{"compound": "trigonal AlIn2As2Sb", "space_group": "P3m1", "method": "PET-OMAD-S (machine-learned potential)", "formation energy [eV/atom]": -0.16}
{"compound": "monoclinic SnSi2O6", "space_group": "C2", "method": "PBE0@PBE", "computed band gap [eV]": 5.83}